DFT results

Formula, Space group, System, Functional, Remark, Result
clean Ru(0001), -, "band of the antisymmetric C-H stretch of CH3 bonded to three Ru (2 modes per cell) at the reacting site after the step InMe3 → InMe2* + Me*, computational cell 1.0 nm² in area", r²SCAN+rVV10, such values missed their lab check in r2SCAN+rVV10; the product may have lower forms, harmonic wavenumber (intensity-weighted mean) 2844 cm-1; anharmonic wavenumber (Morse estimate) 2698 cm-1; harmonic wavenumber with D in place of H 2098 cm-1
Ta2N, P-3m1, "free-standing 3.92 nm thick (0001) film, 24 atomic layers, both faces Ta-terminated and cut 1.26 Å above the next N layer, 300 K, current along [11-20]", PBEsol on rescaled r²SCAN geometries, not checked against measurements, ballistic conductance per width (Fermi level shifted by -0.2 eV) 32.2 G₀/nm; ballistic conductance per width (Fermi level shifted by -0.1 eV) 27.4 G₀/nm; ballistic conductance per width (Fermi level shifted by +0.1 eV) 29.5 G₀/nm; ballistic conductance per width (Fermi level shifted by +0.2 eV) 30.3 G₀/nm
gas-phase proton-transfer reaction WO(NH2)2F2 + NH3 → WO(NH2)3F + HF, -, -, ωB97M-V//ωB97X-D3(BJ), this method missed its lab check on transition metals' reaction enthalpies, reaction enthalpy at 298 K 43.3 kJ/mol; Gibbs energy of reaction at 100 °C and 1 bar 49.3 kJ/mol; Gibbs energy of reaction at 200 °C and 1 bar 50.5 kJ/mol; Gibbs energy of reaction at 300 °C and 1 bar 51.4 kJ/mol; Gibbs energy of reaction at 400 °C and 1 bar 52.1 kJ/mol
amorphous Ga-Zn-O with Ga:Zn = 5:1, -, "Ga atom (bonded to 5 O; to 4 O without the defect; 3.58 Å from the defect) at an O vacancy (charge +2; the missing O was bonded to 2 Ga and 1 Zn; nearest metals Ga at 2.0 Å, Ga at 2.1 Å, Zn at 2.5 Å, Ga at 3.6 Å and Zn at 3.7 Å)", LAK on r²SCAN geometries, such values missed their lab check; a learned potential made the glass, quadrupole coupling C_Q of ⁷¹Ga 8.8 MHz